Calculated properties

According to HSE06 on r2SCAN geometries, a Ga atom (bonded to 5 O; 3.88 Å from the defect) at an O vacancy holding one H (charge -1; as H on metal; the missing O was bonded to 1 In, 1 Ga and 1 Zn; nearest metals Zn at 1.6 Å, Ga at 2.1 Å, In at 2.7 Å, In at 3.6 Å and In at 3.7 Å) in reduced-density amorphous InGaZnO₄ (ρ = 5.24 g cm⁻³) (remark: such values missed their lab check; a learned potential made the glass; metals trap two of the electrons, and in HSE06 such forms are almost never as stable as charge +1; includes a lasting rearrangement of the glass) has a quadrupole interaction constant C_Q of the ⁷¹Ga nucleus of -9.3 MHz. At the HSE06 (relaxed in HSE06) level, amorphous indium gallium zinc oxide (In:Ga:Zn = 1:1:4 in atomic ratio) with interstitial hydrogen (mean over sites, E_F = E_CBM, vs. ½H₂) (remark: a learned potential made the glass; not checked against measurements) shows a formation energy in charge state +1 of -0.61 eV and a formation energy of the defect with charge -1 (non-hydride configurations excluded at charge -1) of 0.94 eV. At the ωB97M-V//ωB97X-D3(BJ) level, the gas-phase dissociation AlH2⁻ → AlH⁻ + H (remark: not checked against measurements) shows a reaction energy for dissociation at 0 K of 2.98 eV. According to HSE06 hybrid DFT, Cd on C's site in C [Fd-3m] (in its lowest form at each charge) has a (+1/0) level relative to the valence band maximum of 1.60 eV, a pressure coefficient of ε(+1/0) − E_V of 2 meV/GPa and a d(E_C − E_T)/dp, +1/0 level of 4 meV/GPa. According to rev-vdW-DF2//r2SCAN+rVV10, the reaction RuCpEt(CO)2 → Ru(C5H5)Et(CO)* + CO* (RuCpEt(CO)2 = dicarbonyl(cyclopentadienyl)(ethyl)ruthenium) on clean C54-TiSi₂(001) (lateral cell area: 1.57 nm²) (remark: r2SCAN+rVV10 missed its lab check on barriers; a higher saddle may lie on the way; other bonds change too; the slab has a lower form) has a ΔE_TS (vs. separated reactants) of -2.43 eV. At the r2SCAN meta-GGA level, Cu migration by the vacancy mechanism in Cu [Fm-3m] (self-diffusion) (remark: not checked against measurements) shows a migration barrier in all three dimensions of 0.81 eV. At the r2SCAN meta-GGA level, an O atom (neighbours Ga at 1.83 Å (which has 3 O), Ga at 1.94 Å (4 O), Zn at 2.07 Å (4 O); 1.97 Å from the defect) at an O vacancy holding one H (charge +1; as H on metal; the missing O was bonded to 3 Ga; nearest metals Ga at 1.7 Å, Ga at 1.9 Å, Ga at 2.0 Å, Zn at 3.5 Å and Zn at 3.5 Å) in amorphous In-Ga-Zn oxide (In:Ga:Zn = 1:3:2) (remark: not checked against measurements; a learned potential made the glass; without the cell's charged background, about 0.2 eV higher per unit of positive charge; with the core hole its sign may differ) shows an O 1s binding energy shift in the initial-state approximation, relative to the O mean in the pristine film of 0.34 eV and an initial-state ΔBE(O 1s) vs. the same atom without the defect of 0.81 eV. At the rev-vdW-DF2 with spin-orbit coupling level, an antiparallel bilayer of BN in Ab Ba stacking (sites lettered from the bottom, anions in capitals) (remark: not checked against measurements) shows a VBM energy at 0.95 of the way from Γ to K, with the vacuum level above the slab set to zero of -6.016 eV, a VBM weight on layer 1 from the bottom of 50 %, a VBM weight on layer 2 from the bottom of 50 %, a M-point conduction-band minimum (CBM) measured from the upper-surface vacuum level of -1.576 eV, a wavefunction weight on layer 1 from the bottom at the conduction band edge E_c of 50 % and a wavefunction weight on layer 2 from the bottom at the conduction band edge E_c of 50 %. According to LC-ωPBE-D3(BJ)/SMD//B3LYP-D4 with no outer waters, the aqueous-phase conversion of [Ru(H₂O)₆]³⁺ to [Ru(SO₄)(H₂O)₅]⁺ by uptake of SO₄²⁻ and loss of H₂O (ligand, in any protonation state: sulfate) (remark: the same calculation in ωB97M-V/SMD missed its lab check; the method's mean absolute error on like measurements is 8.8 log units) has a log10 of the complex formation constant at 25 °C of 20.0. At the PBEsol on HSE06 geometries level, Pd_Si in diamond cubic silicon [Fd3̄m] (charge +1, spin 1/2, about C3v symmetry, nucleus: Si with 3 Si at 2.34 to 2.38 Å and 1 Pd at 2.38 Å, 3.99 Å from the atom with the most spin, mean of 3 alike) shows a local spin population from Voronoi analysis of 0.038 electrons. At the transition-state theory on optB88-vdW//r2SCAN+rVV10 (no better than guessing on published processes) level, the initial uptake of SiH4 with no inhibitor on bare Si(100), with buckled dimers (p(2×2)) versus amorphous Si3N4 with 4.3 NH2 and 4.3 NH per nm² (precursor at 10 Pa) (remark: r2SCAN+rVV10 missed its lab check on sticking probabilities; first steps on ideal surfaces, not a film's selectivity; one patch of a glass that a learned potential made; the slab has a lower form; this approach missed its lab check on selectivity; uptake on Si3N4 may be too low) shows a base-10 logarithm of the relative uptake rate on bare silicon versus Si₃N₄ at 400 °C of 9.7 and a base-10 logarithm of the relative uptake rate on bare silicon versus Si₃N₄ at 500 °C of 8.4. According to rev-vdW-DF2, Al(C2H5)2(dmap) adsorbed on Al-terminated θ-CuAl2(001) (dmap: 1-dimethylamino-2-propoxide) (remark: this method missed its lab check) has a binding energy to the surface (negative if bound) of -1.80 eV and a formation energy referenced to solid Al and gas-phase CH₄, H₂O, NH₃ and H₂ of 3.99 eV. According to r2SCAN+rVV10//rev-vdW-DF2, Rh(111): SiH₃OC(CF₃)(CHC(CF₃)(O))* -> SiH₂OC(CF₃)(CHC(CF₃)(O))* + H* (remark: the same calculation in rev-vdW-DF2 missed its lab check; it probably has a faster way to split; no saddle was found on the path; the slab's lower magnetic state isn't used; a reactant or product has no intact minimum; further bonds break past the saddle) has a highest energy on the proposed pathway, relative to the vapor-phase reactant of -0.51 eV. At the rev-vdW-DF2 level, the reaction CH₂OH* → HCHO* + H* on Ru/Si-terminated CsCl-type RuSi(110) (remark: this method missed its lab check) shows an energy barrier for the surface reaction from the adsorbed initial state of 0.64 eV. According to ωB97M-V//ωB97X-D3(BJ), the loss of O⁻ from IrO₂F on gas-phase electron attachment to leave neutral IrOF (remark: not checked against measurements) has an E_th (thermochemical, 0 K) of 2.57 eV. According to RPBE + Boltzmann transport with electron-phonon scattering, CrB-type tantalum monoboride (cell edges c, a, b in order of increasing length) (remark: the same calculation in r2SCAN missed its lab check) has a phonon-limited electrical resistivity along a at 295 K of 12.4 μΩ cm, an electron-phonon resistivity at 295 K along [010] of 8.67 μΩ cm, a phonon-limited electrical resistivity along c at 295 K of 8.28 μΩ cm, a phonon-limited ρ (295 K, from direction-averaged σ) of 9.48 μΩ cm and a phonon-limited electron mean free path at 295 K, calculated as ρλ divided by the phonon-limited resistivity of 15.4 nm. At the DFT (PBEsol) level, the band of the scissor of NH2 bonded to Si (2 modes per cell) at the reacting site after the step N-H* + Si(nPr)Cl3 → N-Si(nPr)Cl2* + HCl on β-Si₃N₄(0001) (NH₂: 6.0 nm⁻², NH: 6.0 nm⁻²) (lateral cell size 1.5 nm²) (remark: such values missed their lab check in r2SCAN+rVV10; the product may have lower forms) shows an ω_harm (intensity-weighted mean) of 1442 cm^-1. According to HSE06 hybrid DFT, Au on Si's site in 4H-SiC [P63mc] (on the hexagonal site of Si, net spin 1 μB at charge -2 and 0 μB at charge -3) (remark: such values missed their lab check) has an E_rel (q = -2, from the q = -3 geometry) of 0.25 eV, a Huang–Rhys factor on the q = -2 potential energy surface, starting from the q = -3 structure of 3.4, an effective mode energy in charge state -2, one-dimensional -2/-3 configuration coordinate of 62 meV, an E_rel (q = -3, from the q = -2 geometry) of 0.26 eV, a Huang–Rhys factor on the q = -3 potential energy surface, starting from the q = -2 structure of 3.4 and an effective mode energy in charge state -3, one-dimensional -2/-3 configuration coordinate of 64 meV. According to CCSD(T)//ωB97X-D3(BJ), gaseous BEt2 (name: diethylboron) (remark: not checked against measurements) has a vertical ionization potential of 7.11 eV, an electron affinity at the fixed neutral geometry of 0.21 eV, an electron affinity (adiabatic) of 0.37 eV and a vertical photodetachment energy of the anion of 0.54 eV. At the LC-ωPBE-D3(BJ)/SMD//B3LYP-D4 with no outer waters level, the substitution of C₂H₃O₂⁻ for H₂O in aqueous [La(H₂O)₉]³⁺ to form [La(C₂H₃O₂)(H₂O)₈]²⁺ (ligand, in any protonation state: acetate) (remark: the same calculation in ωB97M-V/SMD missed its lab check; the method's mean absolute error on like measurements is 8.8 log units) shows a log10 of the complex formation constant at 25 °C of 5.1. According to PW6B95-D3(BJ)//ωB97X-D3(BJ), the gas-phase ligand exchange TaCl5 + SiH(CH3)3 → TaHCl4 + SiCl(CH3)3 (remark: not checked against measurements) has a molar reaction enthalpy Δ_rH at T = 298 K of 10.1 kJ/mol. According to rev-vdW-DF2//r2SCAN+rVV10, thiophene adsorbed on dried amorphous SiO2, with strained, exposed Si and 1.4 free OH per nm² (molecular adsorption, coverage 0.69 nm⁻²) (remark: the same calculation in r2SCAN+rVV10 missed its lab check; one small patch, and a learned potential made the glass; the surface is metastable, as it has a lower form) has a ΔE_ads (negative means binding) of -0.56 eV. According to r2SCAN meta-GGA, a Zn atom (bonded to 4 O; 3.42 Å from the defect) at an O vacancy (charge 0; the missing O was bonded to 4 Zn; nearest metals Zn at 1.5 Å, Zn at 1.7 Å, Zn at 2.0 Å, Zn at 2.1 Å and Zn at 2.8 Å) in amorphous Ga-Zn oxide (Ga:Zn = 1:5) (remark: such values missed their lab check; a learned potential made the glass) has a ⁶⁷Zn quadrupolar coupling constant C_Q of -22.7 MHz and an electric-field-gradient (EFG) asymmetry η of 0.73. According to r2SCAN meta-GGA, intact Ga–O bond near the amorphous Al₂O₃/amorphous InGa₃Zn₂O₈ interface (1.3 Å into the amorphous Al2O3 from interface 1, total charge 0, reaction: among the atoms of Ga-O + H2, a step that breaks H-H and forms O-H and Al-H) (remark: one path at one site in one model; not checked against measurements) has a reaction energy, ΔE of 0.94 eV. According to HSE06-D3(BJ)//r2SCAN+rVV10, the reaction La* + F* + Zn(C2H5)2(g) → La(C2H5)* + ZnF(C2H5)(g) at a top La atom (originally bonded to 9 F) on (0001) LaF₃ surface (lateral cell area of 1.33 nm²) (remark: not checked against measurements) has a reaction energy of the ligand's uptake of 1.63 eV. At the RPBE//r2SCAN+rVV10 level, the reaction Ga (adatom) + Ge (top layer) → Ga (top layer) + Ge (adatom) (incorporation of an adatom) on clean Ge(001)-2×1 (2.56 nm² cell) (remark: not checked against measurements) shows an energy of incorporation, negative when favorable of 0.09 eV. According to r2SCAN + spin-orbit coupling + Boltzmann transport with a constant relaxation time, CsCl-type HgLi [Pm3̄m] (r2SCAN-relaxed structure) (remark: the same calculation in r2SCAN missed its lab check on Hall coefficients for a constant mean free path) has an ordinary R_H at 295 K (low-field limit, negative if electron-like) of -0.581 ×10⁻¹⁰ m³/C. According to r2SCAN meta-GGA, Ru_Al in zirconium trialuminide (Al₃Zr) [I4/mmm] (Al on 4c sites, Al3Zr prototype (D0_23)) (remark: not checked against measurements) has a defect formation energy relative to the lowest-energy Ru site at the Al-rich limit where a native defect becomes spontaneous of 1.74 eV, a defect formation energy relative to the lowest-energy Ru site at the Zr-rich limit where a native defect becomes spontaneous of 0.02 eV and a formation energy above that of the most favorable Ru site, for chemical potentials at the middle of their allowed range of 0.02 eV. According to r2SCAN-D4//ωB97X-D3(BJ), the gas-phase dissociative electron attachment e⁻ + SiMe3(OH) → SiMe3 + OH⁻ (remark: not checked against measurements) has an E_th (thermochemical, 0 K) of 3.74 eV. According to B2GP-PLYP-D3(BJ)//ωB97X-D3(BJ), dissociative ionization of gaseous P(OH)₃ by electron impact to give P(OH)₂ + OH⁺ + 2 e⁻ (remark: not checked against measurements) has an E_th (thermochemical, 0 K) of 17.35 eV. According to harmonic transition-state theory on optB88-vdW//rev-vdW-DF2, the reaction SiF2I2* → SiFI2* + F* on Si-terminated NiSi2(111) (remark: the same calculation in rev-vdW-DF2 missed its lab check on barriers; only an estimate, as no saddle converged) has a log10 of the forward rate constant in s⁻¹ at 200 °C of 8.3, a log10 of the forward rate constant in s⁻¹ at 300 °C of 9.1, a log10 of the forward rate constant in s⁻¹ at 400 °C of 9.6, a log10 of the backward rate constant in site⁻¹ s⁻¹ at 300 °C and unit coverages of 1.2 and a reactive sticking coefficient at 300 °C (log10) of -3.1. At the DFT (PBEsol) level, rutile-phase TiO₂ ((111) layer, +2% equibiaxial strain, C2 space group, rutile aristotype axes a ≤ b) (remark: not checked against measurements; functionals give different space groups; undoped rutile TiO2 comes out much too soft) shows an average a-axis polar displacement of titanium atoms of 0.001 Å, an average polar displacement of Ti along b of 0.001 Å, a mean polar off-centring of titanium along the c axis of 0.000 Å and an ionic dipole moment per unit volume from formal charges of 0.3 μC/cm2.